Task: estimate the DFT (r2SCAN) result for Sc₈Ti [I4/mmm].
Answer: L* value 75, redness (a*) 1, b* value 4 and C* 5

Task: estimate the DFT (r2SCAN) result for CaPd₂Si₃ [C2/m].
Answer: L* value 79, redness (a*) -1, b* value 7 and C* 7